First-principles data

With r2SCAN ΔSCF on r2SCAN+rVV10 geometries, we obtain for a surface Ir atom (bonded to 9 Ir, and to In of the adsorbate; level with the adsorbate-free surface's top heavy atom; one of 3 alike) beside the adsorbed product of the step InMe3 → InMe2* + Me* on pristine iridium (111) substrate (areal coverage of 0.98 per square nanometer) (remark: its lab check passed, but had no case like this; the product may have lower forms) a core-level Ir 4f7/2 binding energy (from the Fermi level, calibrated to one measured line) of 60.32 eV, a core-level Ir 4f7/2 binding-energy shift (relative to the substrate's own line) of -0.49 eV, an initial-state part of the Ir 4f7/2 shift (relative to the substrate's own line) of -0.51 eV and a final-state (screening) part of the Ir 4f7/2 shift (relative to the substrate's own line) of 0.02 eV.